First-principles data

r²SCAN+rVV10 run on monoclinic C4H12Cu2F4N2O4 (C2/c, #15) finished: computed band gap = 1.46 eV
HSE06 hybrid DFT run on monoclinic YBiFe6(BO3)8 (P2, #3) finished: computed band gap = 3.54 eV
HSE06 hybrid DFT run on monoclinic La3CoSn3 (C2/m, #12) finished: computed band gap = 0.00 eV
r²SCAN+U run on Cu3Cr2O8 (P-1) finished: computed band gap = 0.00 eV